According to DFT-HSE06, BeAsP [Pna21, orthorhombic] has a calculated band gap of 2.0 eV. According to DFT-r2SCAN, VCuF6 [R-3, rhombohedral] has an elastic constant C33 of 88.21 GPa, an elastic constant C44 of 32.02 GPa, a Poisson's ratio (Hill average) of 0.227, a longitudinal speed of sound in a polycrystal of 4.126 km/s, a transverse speed of sound in a polycrystal of 2.453 km/s and an elastic Debye temperature of 355.0 K. At the optB88-vdW level, Ga2MnV3C2 [P-3m1, trigonal] (ordered, space group P-3m1, 17% unlike pairs) shows a density of states within about 0.4 eV of the Fermi level of 0.619 states/eV per atom, a spin polarisation near the Fermi level of 4.36 % and a largest spin moment on one atom of 2.320 μB. According to DFT-PBEsol, MnFe3Ga4 [P4/mmm] has a shear modulus (Hill average) of 85.87 GPa, a Young's modulus (Hill average) of 223.1 GPa, an elastic constant C11 of 251.8 GPa, an elastic constant C12 of 149.5 GPa, an elastic constant C13 of 154.6 GPa and an elastic constant C33 of 242.2 GPa.